{"compound": "Sc4O3", "space_group": "I4/mmm", "system": "no spin", "method": "r²SCAN", "formation energy from the elements [eV atom⁻¹]": -2.67}